DFT results

cleavage of the Ge–O bond in GeH3-OH by aqueous HF2⁻, 3 further explicit waters, etchant at 1 mol/L, an alternative to the lowest path found, associative path by ωB97M-V/C-PCM//B3LYP-D4 (remark: this method missed its lab check; rough, as a constrained structure stands in for a saddle) -> largest free energy barrier at 25 °C measured from the reactants or any preceding minimum 63.8 kJ/mol
aqueous cleavage of the Si-O bond of Si(CH3)2(CH2OC(O)(C(CH3)(=CH2)))-OCH3 by acid hydrolysis with H3O⁺, 3 further explicit waters, etchant at 1 mol/L, associative path by LC-ωPBE-D3(BJ)/SMD//B3LYP-D4 (remark: this method missed its lab check) -> largest free energy barrier at 25 °C measured from the reactants or any preceding minimum 60.6 kJ/mol, log10 k (Eyring, per bond, k in s⁻¹, 25 °C, 1 M etchant) 2.2
wet chemical oxidation of the Ge-Si bond in SiGe (cluster model GeH(SiH3)2-SiH3) by aqueous H2O2, 3 further explicit waters, etchant at 1 mol/L, an alternative to the lowest path found, multistep oxidation by PBE0-D3(BJ)/SMD//B3LYP-D4 (remark: this method missed its lab check; ωB97M-V's barriers for Ge and SiGe are far above those from measured etch rates) -> largest free energy barrier at 25 °C measured from the reactants or any preceding minimum 118.7 kJ/mol
Si–Si bond rupture by HCl in an aqueous medium for silicon modeled as SiH3-SiH3, 3 further explicit waters, etchant at 1 mol/L, its parts already together, direct path with no adduct by ωB97M-V/SMD//B3LYP-D4 (remark: this method missed its lab check) -> largest free energy barrier at 25 °C measured from the reactants or any preceding minimum 131.4 kJ/mol, log10 of the per-bond transition state theory rate in s⁻¹ at 25 °C with 1 M preformed etchant complex -10.2